Compound, Symmetry, System, Theory, Remark, Result
Ba2GaLiS4, P2_1/m, n-type carriers, HSE06+SOC, -, Seebeck coefficient α for a doping density of 1e+18/cm³ at 300 K -403 μV K⁻¹; Seebeck coefficient α for a doping density of 1e+19/cm³ at 300 K -212 μV K⁻¹; Seebeck coefficient α for a doping density of 1e+20/cm³ at 300 K -68 μV K⁻¹
O5PtSe2, C2/c, -, r2SCAN+rVV10, -, F_vib(50 K) 68 meV atom⁻¹; F_vib(100 K) 65 meV atom⁻¹; F_vib(200 K) 54 meV atom⁻¹; F_vib(298 K) 35 meV atom⁻¹; F_vib(600 K) -58 meV atom⁻¹; F_vib(1000 K) -236 meV atom⁻¹
YPSe2S2, P-1, at 300 K, r2SCAN+rVV10, -, phonon thermal conductivity in the a direction inside one 100 nm grain 2.1 W m⁻¹ K⁻¹; lattice thermal conductivity along the b axis within a single 100 nm grain 1.8 W m⁻¹ K⁻¹; κL ∥ c (within one 100 nm grain) 0.58 W m⁻¹ K⁻¹
O2V, Pnma, -, r2SCAN+U, -, r.m.s. amplitude of vibration of vanadium parallel to the a axis at 298 K 0.088 angstrom; rms displacement of V along the b axis at 298 K 0.065 angstrom; rms thermal displacement of V atoms parallel to c at 298 K 0.072 angstrom; r.m.s. amplitude of vibration of oxygen parallel to the a axis at 298 K 0.117 angstrom; rms displacement of O along the b axis at 298 K 0.094 angstrom; rms thermal displacement of O atoms parallel to c at 298 K 0.099 angstrom
Cu2MnS2Se2Sn, C2, -, r2SCAN, without LO-TO splitting, highest Γ-point phonon frequency 320 cm⁻¹
Ag2La2O2SeTe, P4mm, n-type carriers, r2SCAN+SOC, -, (S²σ/τ)_max at T = 600 K subject to abs(S) ≥ 100 μV/K 5.5 ×10¹⁰ W/(m K² s); (S²σ/τ)_max at T = 900 K subject to abs(S) ≥ 100 μV/K 9.7 ×10¹⁰ W/(m K² s)
AgBi3S5, C2/m, -, r2SCAN, -, frequency of the highest phonon mode 309 cm⁻¹; maximum longitudinal phonon frequency at the Gamma point 309 cm⁻¹; ⟨ωph⟩ 140 cm⁻¹; first-moment Debye temperature 269 K; largest gap in the phonon spectrum 0 cm⁻¹; zero-point vibrational energy 26.1 meV atom⁻¹
BiNO5Sr, Cm, -, r2SCAN, signs depend on the cell's orientation, piezoelectric stress constant (e31) -0.01 C m⁻²; piezoelectric stress constant (e32) 0.11 C m⁻²; piezoelectric stress constant (e33) 0.19 C m⁻²; piezoelectric stress constant (e35) 0.02 C m⁻²
BaNd2CuO5, P4/mbm, -, r2SCAN, -, rms thermal displacement of O atoms parallel to c at 298 K 0.085 angstrom; rms displacement of O perpendicular to c at 298 K 0.092 angstrom
AgAlP2Se6, C2, -, r2SCAN+rVV10 and r2SCAN, -, average longitudinal optical (LO) phonon energy 24 meV
Ta2O5, C2, holes, HSE06+SOC, -, Seebeck coefficient α for a doping density of 1e+18/cm³ at 900 K 778 μV K⁻¹; Seebeck coefficient α for a doping density of 1e+19/cm³ at 900 K 580 μV K⁻¹; Seebeck coefficient α for a doping density of 1e+20/cm³ at 900 K 384 μV K⁻¹; Seebeck coefficient α for a doping density of 1e+21/cm³ at 900 K 204 μV K⁻¹
cryolite-type F6K3Y, P2_1/c, holes, HSE06+SOC, "The holes are so heavy that they may hop rather than move in bands, which the calculation assumes", (S²σ/τ)_max at T = 300 K 4.8 ×10¹⁰ W/(m K² s); (S²σ/τ)_max at T = 600 K 4.1 ×10¹⁰ W/(m K² s); (S²σ/τ)_max at T = 900 K 3.9 ×10¹⁰ W/(m K² s)
PtSe, P4_2/mmc, temperature: 300 K, r2SCAN, -, phonon thermal conductivity 38 W m⁻¹ K⁻¹; phonon thermal conductivity of the isotopically pure crystal 39 W m⁻¹ K⁻¹; phonon thermal conductivity for a grain size of 100 nm 15 W m⁻¹ K⁻¹; thermal diffusivity due to phonons 21 mm²/s; constant-volume heat capacity 1.79 MJ/(m³ K); heat-capacity-weighted anharmonic phonon linewidth as a percentage of frequency 0.34
tetragonal PbTiO3, P4mm, -, r2SCAN, -, largest linear electro-optic coefficient 16.3 pm/V; maximum electro-optic figure of merit n³r 234 pm/V; max. EO figure of merit n³r/εr (εr parallel to the field) 7.49 pm/V
AlInMgS4, I-4, -, r2SCAN, -, F_vib(50 K) 45 meV atom⁻¹; F_vib(100 K) 42 meV atom⁻¹; F_vib(200 K) 27 meV atom⁻¹; F_vib(298 K) 3 meV atom⁻¹; F_vib(600 K) -110 meV atom⁻¹; F_vib(1000 K) -319 meV atom⁻¹
InS, Pnnm, -, r2SCAN, -, mean optical dielectric constant 7.80; average static dielectric constant 13.7; mean polar optical phonon energy 33 meV; average phonon energy 22 meV
As4CdIn4S, R3m, n-type carriers, HSE06+SOC, -, Seebeck coefficient α for a doping density of 1e+18/cm³ at 600 K -207 μV K⁻¹; Seebeck coefficient α for a doping density of 1e+19/cm³ at 600 K -79 μV K⁻¹
B2GaLi3O6, P-1, -, r2SCAN, -, mean force-constant self-term for Li 82 N/m; mean force-constant self-term for Ga 391 N/m; mean force-constant self-term for B 626 N/m; mean force-constant self-term for O 347 N/m
NbPt2, Immm, temperature: 600 K, r2SCAN, "metallic, and in good metals electrons carry most of the heat; by r2SCAN, their part is 59 W/(m K) at 300 K; the lattice part leaves out scattering by electrons, so may be too high", phonon thermal conductivity 4.2 W m⁻¹ K⁻¹; phonon thermal conductivity of the isotopically pure crystal 4.2 W m⁻¹ K⁻¹; phonon thermal conductivity for a grain size of 100 nm 3.5 W m⁻¹ K⁻¹; thermal diffusivity due to phonons 1.6 mm²/s; constant-volume heat capacity 2.59 MJ/(m³ K); heat-capacity-weighted anharmonic phonon linewidth as a percentage of frequency 1.9
Sr2SnO(PO4)2, C2/c, at 300 K, r2SCAN, -, wavenumber below which vibrational modes carry 50% of the heat current 66 cm⁻¹; wavenumber below which vibrational modes carry 90% of the heat current 291 cm⁻¹
BaGa2S2Se2, Cccm, -, r2SCAN and r2SCAN+rVV10, -, static dielectric constant κ 9
SiTe4Zr, Cmc2_1, temperature: 300 K, r2SCAN+rVV10, -, cubic anharmonicity of the forces at classical thermal amplitudes as a percentage of the harmonic term 18; four-phonon percentage of the total scattering rate of heat-carrying phonons 4; percentage contribution of tunneling to thermal conductivity 1
BaPtO3, P63mc, -, r2SCAN, -, F_vib(50 K) 59 meV atom⁻¹; F_vib(100 K) 56 meV atom⁻¹; F_vib(200 K) 42 meV atom⁻¹; F_vib(298 K) 21 meV atom⁻¹; F_vib(600 K) -81 meV atom⁻¹; F_vib(1000 K) -272 meV atom⁻¹
AlCa3Na3Sb4, P6_3mc, -, r2SCAN+rVV10 and r2SCAN, -, piezoelectric stress coefficient e33 maximized over crystal orientation 0.59 C m⁻²; piezoelectric coefficient d33 maximized over crystal orientation 14.7 pC/N; maximum shear piezoelectric charge constant 16.4 pC/N; magnitude of the hydrostatic piezoelectric coefficient dh 2.2 pC/N; maximum longitudinal piezoelectric voltage coefficient 95.1 mV m/N; (k_t²)_max 4.1 %